Q: What does r2SCAN meta-GGA give for Rh2AgGe (P4/mmm) (P4/mmm order with 33% unlike pairs)?
A: The near-Fermi-level density of states (DOS, window half-width ≈ 0.4 eV) is 0.449 states/eV per atom and the E − E(Fm3̄m ordering) is -86.07 meV per atom.

Q: What does rev-vdW-DF2 give for ZrI₂ (zirconium diiodide) (R3̄, rhombohedral)?
A: The near-Fermi-level density of states (DOS, window half-width ≈ 0.4 eV) is 0.670 states/eV per atom and the total energy with respect to the R3m structure is 80.43 meV per atom.